Computed values

Within MACE-MPA-0 (machine-learned potential), a neutral Ga$_{\mathrm{i}}$ center in Sr-In-Ga-Pb compound Sr$_2$In$_2$GaPb (P3m1) (pure-element reservoirs, 24-atom supercell) is found to have a ΔE$_f$ of 0.54 eV.

A neutral V$_{\mathrm{Nb}}$ center in yttrium niobium boride YNbB$_4$ (Pmmm) (pure-element reservoirs, 24-atom supercell) was studied in PET-OMat-S (machine-learned potential), where its ΔE$_f$ equals 4.47 eV.

Within GGA-PBEsol, a neutral N$_{\mathrm{i}}$ center in titanium telluride Ti$_5$Te$_4$ (I4/m) (Te-rich environment, 27 atoms per supercell) is found to have a ΔE$_f$ of -3.48 eV.

Within WC, a neutral F interstitial in Si (I41/amd) (under -0.8% of biaxial strain in the (001) plane, 32-atom cell, from the pure elements) (remark: doubtful: it includes the strain energy of another functional's geometry) is found to have a ΔE$_f$ of -1.46 eV.

Within PET-OMat-S (machine-learned potential), a neutral V$_{\mathrm{Ge}}$ center in rhombohedral CsGeI$_3$ (pure-element reservoirs, 45-atom supercell) is found to have a ΔE$_f$ of 1.02 eV.

Within r²SCAN, a neutral Li$_{\mathrm{i}}$ center in potassium tin arsenide KSnAs (P6$_3$mc) (pure-element reservoirs, 24-atom supercell) is found to have a ΔE$_f$ of 0.60 eV.

Within GGA-PBEsol, a neutral Ti vacancy (site 1 of 2) in BaSr2Ti3O9 (P-3m1) (30-atom cell, from the pure elements) is found to have a ΔE$_f$ of 15.34 eV.

Within MACE-MPA-0+D3(BJ) (machine-learned potential), a neutral V$_{\mathrm{In}}$ center in copper indium gallium oxide Cu$_2$InGaO$_4$ (P-3m1) (pure-element reservoirs, 32-atom supercell) is found to have a ΔE$_f$ of 5.07 eV.

Within MACE-MPA-0 (machine-learned potential), a neutral Al$_{\mathrm{Sc}}$ center (site 2 of 2) in yttrium scandium aluminum nitride YScAlN$_3$ (C2/m) (pure-element reservoirs, 36-atom supercell) is found to have a ΔE$_f$ of 1.80 eV.

A neutral Nb interstitial in LiAgTaNbO6 (C2) (30-atom cell, from the pure elements) was studied in DFT-LDA (remark: doubtful: it includes the strain energy of another functional's geometry), where its ΔE$_f$ equals 1.20 eV.

Within PET-OMAD-S (machine-learned potential), a neutral Ga$_{\mathrm{As}}$ center in AsBi$_2$Ga$_3$ (Cm) (pure-element reservoirs, 30-atom supercell) is found to have a ΔE$_f$ of 1.04 eV.

Within MACE-MPA-0+D3(BJ) (machine-learned potential), a neutral Zr$_{\mathrm{i}}$ center in hafnium zirconium oxide Hf$_3$ZrO$_8$ (I-42m) (pure-element reservoirs, 24-atom supercell) is found to have a ΔE$_f$ of 4.62 eV.